Calculated properties

Al2CoIr (space group Fm-3m)
functional: DFT (PBE)
density of states within about 0.2 eV of the Fermi level: 0.390 states/eV per atom
mean Fermi velocity: 3.457 10⁵ m/s

Mg6S2Se3Te (space group P3m1), point defect Cl_Se (site 1 of 3), 1 out of 12
functional: DFT (PBEsol)
remark: doubtful: the moment doesn't fit the electron count, so bands are partly filled on this k-mesh
net spin moment of the cell: 0.556 μB
largest spin moment on one atom: 0.014 μB